First-principles data

Crystal  Symmetry  System  Theory  Atomic volume [Å³/atom]
HfZrN2  P4/mmm  -2% biaxial strain in the (001) plane  LDA  10.9
Ti3W3Sb2  R32  -  PET-MAD-S 1.6 (machine-learned potential)  16.7